When weberite-type Na₂NiGaF₇ is calculated with optB88-vdW (remark: not the ground state; doubtful: it includes the strain energy of another functional's geometry), the ΔE_f is -2.65 eV/atom. We ran HSE06@PBE on NaSbTe₂(11-20) surface (P3m1) (13.0 Å thick) (remark: doubtful: the cells may differ in a second way, such as a distortion that only some of them made, so their differences needn't come from the stated change) and found that its E_vac − E_VBM is 5.35 eV. We ran LDA on Ca₃BN₃(110) surface (P4/mmm) (10.1 Å thick) and found that its electron affinity (EA) is 2.42 eV. We ran GGA-PBEsol on yttrium orthoaluminate(11-20) surface (R-3c) (5.3 Å thick) and found that its E_vac − E_VBM is 6.39 eV. When sodium nitrite(010) surface (Imm2) (13.6 Å thick) is calculated with GGA-PBE, the electron affinity (EA) is 4.40 eV. When HgTeWO6 (P-421m) is calculated with PET-OMAD-S (machine-learned potential), the c44 is 9.51 GPa. When a thin (111)-oriented layer of tantalum (~13 Å thick) is calculated with GGA-PBEsol, the average DOS within approximately ±0.2 eV of the Fermi level is 1.294 states/eV per atom. We ran GGA-PBEsol on a C atom occupying a B lattice site (C(B)) in MoAlB MAB phase (1 out of 10) and found that its average DOS within approximately ±0.4 eV of the Fermi level is 0.245 states/eV per atom. We ran LDA on a Bi atom occupying a Sn lattice site (Bi(Sn)) in a sheet of tin diselenide (doped with 8.33% bismuth) and found that its work function is 6.10 eV. We ran rev-vdW-DF2 on a neutral vacant C site (Va(C)) (site 3 of 3) in Al₈C₃Si₃ (P1) (supercell of 28 atoms) and found that its average DOS within approximately ±0.4 eV of the Fermi level is 0.263 states/eV per atom. We ran GGA-PBEsol on the (100) surface of Ta3WN4 (Imm2) (7.3 Å film) and found that its work function is 4.59 eV. When Sr₂HfRuO₆(100) surface (I4/m) (8.5 Å thick) is calculated with GGA-PBE, the E_vac − E_VBM is 4.27 eV. We ran vdW-DF-cx on Ta₂Se₃S₂ (C2/m) (remark: doubtful: the cell and its end members may not have kept one structure) and found that its ΔE_mix vs. C2/m Ta₂S₅ and C2/m Ta₂Se₅ is 0.839 meV atom⁻¹. When BaSrNF (R3m) is calculated with SevenNet-l3i5 (machine-learned potential), the c44 is 21.69 GPa, the ν_H is 0.247, the longitudinal acoustic velocity (polycrystalline average) is 3.965 km/s, the transverse elastic wave velocity in the polycrystal is 2.298 km/s and the elastic-constant Debye temperature T_D is 272.9 K. We ran PET-OMAD-S (machine-learned potential) on RbKS₃ (Cmc2₁) and found that its volume per atom is 27.5 Å^3/atom. When a neutral vacant S site (Va(S)) (site 1 of 2) in a sheet of arsenic trisulfide (supercell of 30 atoms) is calculated with GGA-PBEsol, the thickness excluding van der Waals radii is 2.755 Å, the average nearest-neighbor outward relaxation at the defect site is 0.013 Å and the maximum host-atom displacement is 0.231 Å. We ran GGA-PBEsol on YScN₂(010) surface (C2/m) (8.3 Å thick) and found that its mean NN distance is 2.175 Å, its film thickness (nucleus to nucleus) is 6.595 Å and its shortest interatomic distance is 2.043 Å. When zincblende aluminum arsenide(110) surface (F-43m) (4.1 Å thick) is calculated with HSE06@PBE, the theoretical E_gap is 2.66 eV. As measured, bulk AlAs (zincblende, F-43m) has a band gap of 2.15 eV (298 K). We ran LDA on silica(010) surface (Cc) (12.8 Å thick) and found that its electron affinity (EA) is 4.90 eV. Measurements on SiO2 (phase not stated) find an electron affinity of 0.9 eV. We ran LDA on GaInO₃(0001) surface (R-3) (4.7 Å thick) (remark: doubtful: it includes the strain energy of another functional's geometry) and found that its surface energy γ is 1.51 J m⁻². When an Al atom occupying a C lattice site (Al(C)) in SiC₂N₄ (Pn-3m) (1 out of 8) is calculated with GGA-PBE, the lattice constant a is 6.704 Å, the average distance from the dopant site to its 2 nearest neighbors is 1.682 Å and the ΔV/V (per-atom volumes) is 0.809 %. We ran GGA-PBEsol on WMoSi₄(100) surface (Cmmm) (9.0 Å thick) and found that its theoretical E_gap is 0.00 eV. When BeZnSeTe (P3m1) is calculated with HSEsol, the theoretical largest energy gap near the Fermi level is 2.271 eV and the theoretical highest occupied to lowest unoccupied eigenvalue gap is 2.271 eV. When a N atom occupying an O lattice site (N(O)) (3-fold site) in InCu₇O₄ (C2/m) (1 out of 8) is calculated with SevenNet-l3i5 (machine-learned potential) (remark: doubtful: it relaxed to a cell whose proportions differ from the given one's by over 8%), the energy of substitution is 2.60 eV. When a sheet of ZrTiSnSe6 is calculated with LDA (remark: doubtful), the E_vac − E_VBM is 5.70 eV. We ran GGA-PBEsol on a Si atom occupying a C lattice site (Si(C)) (site 2 of 4) in HfTa₂C₃ (P2/m) (doped with 8.33% silicon) and found that its average DOS within approximately ±0.4 eV of the Fermi level is 0.297 states/eV per atom. When the (110) surface of ThSiO4 (I41/amd) (10.1 Å film) is calculated with GGA-PBEsol, the electron affinity (EA) is 2.82 eV. We ran GGA-PBE on TiMoN₂ (P-6m2) and found that its compression modulus is 301 GPa. When SnPbSe₂ (P4/mmm) is calculated with GGA-PBEsol, the volume per atom is 27.3 Å^3/atom. We ran r²SCAN on a Ge atom occupying a Bi lattice site (Ge(Bi)) in Ca₃TiCBi₂ (P-6m2) (1 out of 8) and found that its average DOS within approximately ±0.4 eV of the Fermi level is 0.568 states/eV per atom. We ran GGA-PBEsol on CoNiSi₄ (I4₁/amd) and found that its average DOS within approximately ±0.4 eV of the Fermi level is 0.181 states/eV per atom. We ran GGA-PBE on HfTi₃(110) surface (Pmmm) (7.3 Å thick) and found that its mean NN distance is 2.822 Å, its film thickness (nucleus to nucleus) is 4.783 Å and its shortest interatomic distance is 2.788 Å.